Calculated properties

crystal & space group & case & functional & remark & result \\
\hline
Pd8Si2S(110) & C2/m & 7.6 Å film & TM & doubtful: it includes the strain energy of another functional's geometry & surface energy γ 1.57 J m⁻² \\
Y3NbRu4 & P4/mmm & substitutional Ni impurity at the Ru site (Ni_Ru) (8-fold site), 1 in 16 & GGA-PBEsol & - & electronic DOS in a window of about ±0.4 eV centered on the Fermi energy 0.523 states/eV per atom \\
MgMnVP2O8F2 & P-1 & neutral vacancy on the O sublattice (v_O) (site 4 of 4), 30-atom cell, from the pure elements & r²SCAN & - & energy of formation 4.60 eV \\
Eu2CN2Cl2 & C2/m & (100) surface, 9.4 Å film & GGA-PBEsol & - & conduction band minimum below the vacuum level 1.53 eV \\
Ga8P5As3 & P1 & neutral vacancy on the P sublattice (V_P) (site 5 of 5), 32-atom cell, from the pure elements & HSE06 & doubtful: it includes the strain energy of another functional's geometry & energy of formation 3.82 eV \\
Ba8Mg & I4/mmm & neutral vacancy on the Ba sublattice (V_Ba) (next to 13 Ba and 1 Mg), 27-atom cell, Mg-rich & r²SCAN & - & energy of formation 0.91 eV \\
RbKCd2As2 & P4mm & neutral Rb-on-K antisite, 24-atom cell & r²SCAN & - & average nearest-neighbor outward relaxation at the defect site 0.005 angstrom; maximum atomic displacement in the host lattice 0.014 angstrom \\
ScNb2Si2(100) & P4/mbm & 17.1 Å film & r²SCAN & - & surface energy γ 2.67 J m⁻² \\